{"formula": "the aqueous cleavage of the Si-O bond of Si(OH)3-OSiH3 (a cluster model of SiO2) by water", "case": "6 further explicit waters, in pure water, an alternative to the lowest path found, associative path", "xc": "ωB97M-V/C-PCM//B3LYP-D4", "remark": "this method missed its lab check", "Gibbs energy barrier at 25 °C (largest rise from the reactants or any minimum reached first) [kJ/mol]": 82.5}
{"formula": "aqueous cleavage of the Sn-O bond of Sn(CH3)(OH)2-OSn(OH)2CH3 (a cluster model of a tin-oxo resist) by HO2⁻ (keeping its O-O bond)", "case": "with 3 extra explicit water molecules and 1 M etchant, route where the new group first attaches to the metal", "xc": "LC-ωPBE-D3(BJ)/SMD//B3LYP-D4", "remark": "this method missed its lab check; rough, as its top isn't a saddle; the metal has fewer neighbors than in many solids, so may react far more easily than its film; the metal may hold too few waters; ωB97M-V's barriers on metals are below measured ones; forms with a further bridge, which can be much lower, were left out", "Gibbs energy barrier at 25 °C (largest rise from the reactants or any minimum reached first) [kJ/mol]": 35.7, "log10 of the Eyring rate per bond in s⁻¹ (25 °C, 1 mol/L of etchant)": 6.5}
{"formula": "the aqueous oxidation of the Ge-Si bond of Ge(SiH3)(OH)2-SiH3 (a cluster model of SiGe) by peracetic acid", "case": "3 further explicit waters, etchant at 1 mol/L, multistep oxidation", "xc": "PBE0-D3(BJ)/SMD//B3LYP-D4", "remark": "this method missed its lab check; ωB97M-V's barriers for Ge and SiGe are far above those from measured etch rates", "Gibbs energy barrier at 25 °C (largest rise from the reactants or any minimum reached first) [kJ/mol]": 73.5, "log10 of the Eyring rate per bond in s⁻¹ (25 °C, 1 mol/L of etchant)": -0.1}
{"formula": "silicon nitride wet-etch step in which aqueous H3O⁺ breaks the Si-N bond of the model cluster Si(NH2)F2-NHSiH3 by acid hydrolysis", "case": "3 extra explicit H2O, [etchant] = 1 M, associative alternative to the lowest pathway found", "xc": "PBE0-D3(BJ)/SMD//B3LYP-D4", "remark": "this method missed its lab check; ωB97M-V's Si-N barriers are far below those from measured etch rates", "Gibbs energy barrier at 25 °C (largest rise from the reactants or any minimum reached first) [kJ/mol]": 41.5}
{"formula": "aqueous cleavage of the Si-Si bond of Si(OSiH3)(SiH3)(OH)-SiH3 (a cluster model of silicon with oxygen) by water", "case": "pure water, 3 explicit water molecules added, via the associative pathway", "xc": "r2SCAN-D4/SMD//B3LYP-D4", "remark": "this method missed its lab check", "Gibbs energy barrier at 25 °C (largest rise from the reactants or any minimum reached first) [kJ/mol]": 77.5, "log10 of the Eyring rate per bond in s⁻¹ (25 °C, in pure water)": -0.8}
{"formula": "H3O⁺-assisted cleavage of the Si–N bond of Si(NHSiH3)2F-NHSiH3 (a Si3N4 model cluster) by HF in water", "case": "3 additional explicit water molecules, 1 M preassociated etchant, alternative associative pathway, not the lowest path found", "xc": "ωB97M-V/C-PCM//B3LYP-D4", "remark": "this method missed its lab check; ωB97M-V's Si-N barriers are far below those from measured etch rates", "Gibbs energy barrier at 25 °C (largest rise from the reactants or any minimum reached first) [kJ/mol]": 42.0}
{"formula": "rupture of the Si–Br bond of the post-halogen-etch silicon model cluster SiH(SiH3)2–Br by HF(aq)", "case": "3 extra explicit H2O, [etchant] = 1 M, direct route, no adduct", "xc": "ωB97M-V/SMD//B3LYP-D4", "remark": "this method missed its lab check; rough, as its top isn't a saddle", "Gibbs energy barrier at 25 °C (largest rise from the reactants or any minimum reached first) [kJ/mol]": 29.6, "log10 of the Eyring rate per bond in s⁻¹ (25 °C, 1 mol/L of etchant)": 7.6}
{"formula": "the aqueous cleavage of the Ga-N bond of [Ga(OH)3-NH2]⁻ (a cluster model of GaN in an alkali) by HF", "case": "3 further explicit waters, etchant at 1 mol/L, a path on which the metal first binds the new group", "xc": "ωB97M-V/SMD//B3LYP-D4", "remark": "this method missed its lab check; the metal has fewer neighbors than in many solids, so may react far more easily than its film; the metal may hold too few waters; ωB97M-V's barriers on metals are below measured ones", "Gibbs energy barrier at 25 °C (largest rise from the reactants or any minimum reached first) [kJ/mol]": 18.2, "log10 of the Eyring rate per bond in s⁻¹ (25 °C, 1 mol/L of etchant)": 9.6}
{"formula": "the aqueous cleavage of the Hf-O bond of Hf(OH)3-OHf(OH)3 (a cluster model of HfO2) by HF2⁻", "case": "no further explicit waters, etchant at 1 mol/L, a path on which the metal first binds the new group", "xc": "LC-ωPBE-D3(BJ)/SMD//B3LYP-D4", "remark": "this method missed its lab check; the metal has fewer neighbors than in many solids, so may react far more easily than its film; the metal may hold too few waters; with so few waters the separated reactants lie too high, so the etchant seems too reactive; ωB97M-V's barriers on metals are below measured ones; forms with a further bridge, which can be much lower, were left out", "Gibbs energy barrier at 25 °C (largest rise from the reactants or any minimum reached first) [kJ/mol]": 61.3, "log10 of the Eyring rate per bond in s⁻¹ (25 °C, 1 mol/L of etchant)": 2.0}
{"formula": "the aqueous cleavage of the Si-N bond of Si(NHSiH3)(OSiH3)(OH)-NHSiH3 (a cluster model of silicon oxynitride) by HF", "case": "3 further explicit waters, etchant at 1 mol/L, associative path", "xc": "PBE0-D3(BJ)/SMD//B3LYP-D4", "remark": "this method missed its lab check; ωB97M-V's Si-N barriers are far below those from measured etch rates", "Gibbs energy barrier at 25 °C (largest rise from the reactants or any minimum reached first) [kJ/mol]": 54.0, "log10 of the Eyring rate per bond in s⁻¹ (25 °C, 1 mol/L of etchant)": 3.3}
{"formula": "aqueous cleavage of the Si-H bond of Si(OSiH3)(SiH3)(OH)-H (a cluster model of silicon with oxygen) by HF", "case": "3 additional explicit water molecules, 1 M etchant, associative mechanism", "xc": "ωB97M-V/SMD//B3LYP-D4", "remark": "this method missed its lab check", "Gibbs energy barrier at 25 °C (largest rise from the reactants or any minimum reached first) [kJ/mol]": 69.5, "log10 of the Eyring rate per bond in s⁻¹ (25 °C, 1 mol/L of etchant)": 0.6, "log10 of the second-order Eyring rate constant per bond in L mol⁻¹ s⁻¹ (25 °C, dilute limit)": 0.6}
{"formula": "HCl-mediated Si–O bond scission in the SiO2 model cluster Si(OSiH3)2F-OSiH3 in water", "case": "3 further explicit waters, etchant at 1 mol/L, its parts already together, a second alternative to the lowest path found, associative path", "xc": "PBE0-D3(BJ)/SMD//B3LYP-D4", "remark": "this method missed its lab check", "Gibbs energy barrier at 25 °C (largest rise from the reactants or any minimum reached first) [kJ/mol]": 100.8}
{"formula": "aqueous cleavage of the Si-O bond of SiF-O at a corner of the cage Si4O6, whose other corners bear H (a cluster model of SiO2) by HF", "case": "3 extra explicit H2O, [etchant] = 1 M, associative alternative to the lowest pathway found", "xc": "ωB97M-V/SMD//B3LYP-D4", "remark": "this method missed its lab check; rough, as a constrained structure stands in for a saddle", "Gibbs energy barrier at 25 °C (largest rise from the reactants or any minimum reached first) [kJ/mol]": 39.3}
{"formula": "Si-N cleavage reaction in the SiN_x wet etch by aqueous H3PO4 (model cluster SiF3-NH2)", "case": "3 extra explicit H2O, [etchant] = 1 M, associative alternative to the lowest pathway found", "xc": "ωB97M-V/SMD//B3LYP-D4", "remark": "this method missed its lab check; rough, as a constrained structure stands in for a saddle; ωB97M-V's Si-N barriers are far below those from measured etch rates", "Gibbs energy barrier at 25 °C (largest rise from the reactants or any minimum reached first) [kJ/mol]": 81.8}
{"formula": "the aqueous cleavage of the Si-Si bond of Si(OSiH3)3-SiH3 (a cluster model of silicon under its native oxide) by water", "case": "3 further explicit waters, in pure water, an alternative to the lowest path found, associative path", "xc": "r2SCAN-D4/SMD//B3LYP-D4", "remark": "this method missed its lab check", "Gibbs energy barrier at 25 °C (largest rise from the reactants or any minimum reached first) [kJ/mol]": 110.3}
{"formula": "Ge-Ge bond scission by HF(aq) in GeH(GeH3)(SiH3)-GeH3 (a molecular model of SiGe)", "case": "3 extra explicit H2O, [etchant] = 1 M, direct route, no adduct", "xc": "r2SCAN-D4/SMD//B3LYP-D4", "remark": "this method missed its lab check; ωB97M-V's barriers for Ge and SiGe are far above those from measured etch rates", "Gibbs energy barrier at 25 °C (largest rise from the reactants or any minimum reached first) [kJ/mol]": 162.1, "log10 of the Eyring rate per bond in s⁻¹ (25 °C, 1 mol/L of etchant)": -15.6}
{"formula": "Si-N cleavage reaction in the SiN_x wet etch by aqueous HF (model cluster SiF3-N(SiH3)2)", "case": "3 additional explicit water molecules, 1 M etchant, associative mechanism", "xc": "PBE0-D3(BJ)/SMD//B3LYP-D4", "remark": "this method missed its lab check; ωB97M-V's Si-N barriers are far below those from measured etch rates", "Gibbs energy barrier at 25 °C (largest rise from the reactants or any minimum reached first) [kJ/mol]": 37.6, "log10 of the Eyring rate per bond in s⁻¹ (25 °C, 1 mol/L of etchant)": 6.2}
{"formula": "aqueous cleavage of the Si-H bond of Si(OSiH3)3-H (a cluster model of silicon's native oxide) by water (helped by NH3)", "case": "3 additional explicit water molecules, 1 M etchant, associative mechanism", "xc": "ωB97M-V/C-PCM//B3LYP-D4", "remark": "this method missed its lab check", "Gibbs energy barrier at 25 °C (largest rise from the reactants or any minimum reached first) [kJ/mol]": 86.9, "log10 of the Eyring rate per bond in s⁻¹ (25 °C, 1 mol/L of etchant)": -2.4}
{"formula": "Ge–O bond-breaking reaction in aqueous OH⁻ etching of SiGe oxide, modeled by the Ge(OH)2F-OSiH3 cluster", "case": "3 additional explicit water molecules, 1 M etchant, associative mechanism", "xc": "ωB97M-V/SMD//B3LYP-D4", "remark": "this method missed its lab check", "Gibbs energy barrier at 25 °C (largest rise from the reactants or any minimum reached first) [kJ/mol]": 52.3, "log10 of the Eyring rate per bond in s⁻¹ (25 °C, 1 mol/L of etchant)": 3.6}
{"formula": "reaction of aqueous HF2⁻ with Si(SiH3)3-Br (a cluster model of Si after halogen etching) that breaks the Si-Br bond", "case": "3 additional explicit water molecules, 1 M etchant, associative mechanism", "xc": "ωB97M-V/C-PCM//B3LYP-D4", "remark": "this method missed its lab check; rough, as its top isn't a saddle", "Gibbs energy barrier at 25 °C (largest rise from the reactants or any minimum reached first) [kJ/mol]": 53.6, "log10 of the Eyring rate per bond in s⁻¹ (25 °C, 1 mol/L of etchant)": 3.4}
{"formula": "the aqueous cleavage of the Si-Br bond of Si(SiH3)3-Br (a cluster model of silicon after a halogen's etch) by H3PO4", "case": "3 further explicit waters, etchant at 1 mol/L, associative path", "xc": "r2SCAN-D4/SMD//B3LYP-D4", "remark": "this method missed its lab check; rough, as its top isn't a saddle", "Gibbs energy barrier at 25 °C (largest rise from the reactants or any minimum reached first) [kJ/mol]": 50.7, "log10 of the Eyring rate per bond in s⁻¹ (25 °C, 1 mol/L of etchant)": 3.9}
{"formula": "B-O bond breaking by aqueous H3PO4 etchant in a B(OH)F-OSi(OH)3 cluster model of BSG (borosilicate glass)", "case": "3 additional explicit water molecules, 1 M etchant, associative mechanism", "xc": "LC-ωPBE-D3(BJ)/SMD//B3LYP-D4", "remark": "this method missed its lab check", "Gibbs energy barrier at 25 °C (largest rise from the reactants or any minimum reached first) [kJ/mol]": 52.6, "log10 of the Eyring rate per bond in s⁻¹ (25 °C, 1 mol/L of etchant)": 3.6}
{"formula": "the aqueous oxidation of the Si-Si bond of Si(SiH3)2(OH)-SiH3 (a cluster model of silicon) by H2O2 with HCl", "case": "3 further explicit waters, etchant at 1 mol/L, its parts already together, an alternative to the lowest path found, one-step oxidation", "xc": "LC-ωPBE-D3(BJ)/SMD//B3LYP-D4", "remark": "this method missed its lab check", "Gibbs energy barrier at 25 °C (largest rise from the reactants or any minimum reached first) [kJ/mol]": 154.6}
{"formula": "HF2⁻-induced splitting of the Si–N bond of the water-solvated silicon nitride cluster Si(OH)3-NHSiH3", "case": "3 additional explicit water molecules, 1 M etchant, associative mechanism", "xc": "PBE0-D3(BJ)/SMD//B3LYP-D4", "remark": "this method missed its lab check; ωB97M-V's Si-N barriers are far below those from measured etch rates", "Gibbs energy barrier at 25 °C (largest rise from the reactants or any minimum reached first) [kJ/mol]": 54.3, "log10 of the Eyring rate per bond in s⁻¹ (25 °C, 1 mol/L of etchant)": 3.3}